With r²SCAN, we obtain for the point defect Cd$_\text{Ga}$ (next to 1 As and 3 P) in Ga$_{3}$P$_{2}$As (P6$_{3}$mc) (substitution level 1/24) a substitution energy E$_{sub}$ of 1.42 eV.

Calculations on a (100) film of Sc2Zn2Sn (about 10 Å thick (on the ordered crystal's own axes), with Lu for the outermost Sc) with v2-sregTM yield an E$_{vac}$ − E$_{F}$ of 3.53 eV.

With r2SCAN+SOC, we obtain for a (1 0 0) slab of ordered W$_{0.5}$Mo$_{0.5}$ (P4/nmm) (film 8.9 angstroms in thickness) (remark: doubtful) an electronic density of states near the Fermi level (within about 0.2 eV) of 0.781 states/eV per atom.

Calculations on Co3RhSb8 (P1) with r²SCAN yield a mean bond length at the Co site for 6-fold coordination of 2.555 angstrom.